Calculated properties

Crystal; Symmetry; Case; Functional; Average outward breathing displacement of the defect's nearest neighbours [Å]; Largest atomic shift in the host crystal [Å]
YTiGe; P4/nmm; neutral Y vacancy, supercell of 24 atoms; r²SCAN; 0.013; 0.224
Fe₂PtNi; Cmmm; neutral Fe vacancy, supercell of 32 atoms; r²SCAN; -0.027; 0.054
SnSi₄C₅; P3m1; neutral Si vacancy (site 1 of 4), supercell of 30 atoms; GGA-PBE; 0.348; 0.403
AlB2-type VB2; P6/mmm; neutral B vacancy, 24-atom cell; r²SCAN; -0.044; 0.044
Ta₃Al₅; Pmmm; neutral Al vacancy (site 1 of 4), supercell of 32 atoms; r²SCAN; -0.024; 0.075
LaTiGe2; Cmcm; neutral La-on-Ti antisite, 32-atom cell; GGA-PBEsol; 0.135; 0.245
distorted 1T-niobium ditelluride; -; neutral Te vacancy (site 3 of 3), supercell of 27 atoms; GGA-PBEsol; 0.012; 0.154
HfZrNi2Sn2; R3m; neutral Ni-on-Sn antisite (site 1 of 2), 24-atom cell; DFT-LDA; -0.014; 0.056